Computed values

HSE06 run on In5Al3As8 [Cm], Zn substituting for Al (site 2 of 3), 1 in 6 (remark: doubtful: it includes the strain energy of another functional's geometry) finished: substitution energy = 1.37 eV
SevenNet-l3i5 (machine-learned potential) run on Hf₅Te₄ [I4/m, #87], Na(Hf) (12-fold site), 1/15 substitution finished: substitution energy = 1.70 eV
HSE06 run on nine-layer rhombohedral barium ruthenate, S(O) (site 2 of 2), 1/18 substitution finished: substitution energy = 1.82 eV
MS-B86bl run on Ba₂Bi₂Zn [C2/c, #15], Hg(Zn), 1/6 substitution (remark: doubtful: it includes the strain energy of another functional's geometry) finished: substitution energy = 0.03 eV